Computed values

r2SCAN on r2SCAN+rVV10 geometries gives a free-standing (-111) film of 6 cation layers cut from monoclinic (P21/c) Hf0.5Zr0.5O2 (Hf and Zr in alternate planes, 2×1 cell, bare, doped with 1 Si for Hf per 88 Å² cell, dopants in the middle layers) (remark: not checked against measurements) a Si solution energy E$_{sol}$ (α-cristobalite as source, monoclinic HfO$_2$ as by-product) of 2.240 eV per Si and a magnitude of the doping-induced change in the vacuum-level step of 0.19 eV.

LDA on r2SCAN+rVV10 geometries gives C2/m β-Ga$_2$O$_3$ as a free-standing (100) film of 6 cation layers (indexed on a 12.2 × 3.0 × 5.8 Å cell, 2×1 cell, bare, doped with 1 Si for Ga and 1 N for O per 35 Å² cell, dopants in the outermost cation layer) (remark: not checked against measurements) a solution energy (taking up α-cristobalite and NH3 and giving off β-Ga2O3 and H2O) of 2.155 eV per Si and a vacuum-level offset of the doped film minus that of the undoped film (dopant-side face relative to the opposite face) of 0.54 eV.

r2SCAN+rVV10 gives a freestanding anatase (I41/amd) TiO$_2$ (101) slab with 6 cation layers (2×1 cell, bare, doped with 1 Si for Ti per 39 Å² cell, dopants in the middle layers) (remark: not checked against measurements) a solution energy (taking up α-cristobalite and giving off rutile TiO2) of 0.893 eV per Si and a magnitude of the doping-induced change in the vacuum-level step of 0.03 eV.

r2SCAN on r2SCAN+rVV10 geometries gives a freestanding (111)-oriented HfO$_2$ thin film 6 cation layers thick, cut from the ferroelectric orthorhombic Pca2_1 phase (polar axis c, with 1 × (OH⁻ added on the positive face and H⁺ added on the negative face), doped with 1 Si for Hf per 45 Å² cell, dopants in the outermost cation layer at the polarization's negative face) (remark: not checked against measurements; includes a lasting rearrangement of the host) a Si solution energy E$_{sol}$ (α-cristobalite as source, monoclinic HfO$_2$ as by-product) of 0.951 eV per Si.

r2SCAN+rVV10 gives a free-standing (111) film of 6 cation layers cut from polar orthorhombic (Pca21) ZrO2 (polar axis c, with 1 × (OH⁻ added on the positive face and H⁺ added on the negative face), doped with 1 Si for Zr per 46 Å² cell, dopants in the outermost cation layer at the polarization's negative face) (remark: not checked against measurements; includes a lasting rearrangement of the host) a Si solution energy E$_{sol}$ (α-cristobalite as source, monoclinic ZrO$_2$ as by-product) of 0.722 eV per Si.